Crystal & Space group & Method & Density of states within about 0.4 eV of the Fermi level [states/eV per atom] \\
\hline
La2Fe2Al2C & C2/m, No. 12 & r²SCAN+rVV10 & 0.704 \\